DFT results

With GGA-PBE, we obtain for ordered Ba$_{0.5}$Sr$_{0.5}$RuO$_{3}$ (space group No. 44) (biaxially strained by +0.8% in the (001) plane) a net magnetic moment μ of 0.39 Bohr magnetons per atom.

With RPBE, we obtain for cesium gold manganese chloride (Cs$_{2}$AuMnCl$_{6}$) (space group No. 164) (at p = 2 GPa) a net magnetic moment μ of 0.39 Bohr magnetons per atom.

Calculations on titanium vanadium oxide (TiVO$_{4}$) (space group No. 113) with LDA yield a net magnetic moment μ of 0.17 Bohr magnetons per atom.

Calculations on ordered Ta$_{0.5}$Nb$_{0.5}$MoCo$_{4}$ (space group No. 156) with r²SCAN (remark: doubtful) yield a net magnetic moment μ of 1.21 Bohr magnetons per atom.

With GGA-PBEsol, we obtain for MnCoSn2O6 (space group R3) (-2.4% biaxial strain in the (0001) plane) a net magnetic moment μ of 0.19 Bohr magnetons per atom.

Calculations on cadmium chromium oxide (Cd$_{3}$Cr$_{2}$O$_{7}$) (space group No. 63) with r²SCAN yield a net magnetic moment μ of 0.00 Bohr magnetons per atom.

Calculations on cubic tetranickel nitride with r²SCAN yield a net magnetic moment μ of 0.38 Bohr magnetons per atom.

Calculations on Co2TlF6 (space group P1) with PBE+U yield a net magnetic moment μ of 0.00 Bohr magnetons per atom.

With LDA, we obtain for Mn$_{2}$PBr (space group No. 156) a net magnetic moment μ of 0.05 Bohr magnetons per atom.

With PBE+U, we obtain for iron(III) antimonate (space group No. 22) (biaxially strained by +2.4% in the (100) plane) a net magnetic moment μ of 0.00 Bohr magnetons per atom.

With HSE03, we obtain for titanium indium oxide (TiIn$_{3}$O$_{6}$) (space group No. 146) a net magnetic moment μ of 0.05 Bohr magnetons per atom.

With LDA, we obtain for the Co-Ni-Ir-Cu compound Co$_{4}$NiIrCu$_{2}$ (space group No. 10) a net magnetic moment μ of 0.82 Bohr magnetons per atom.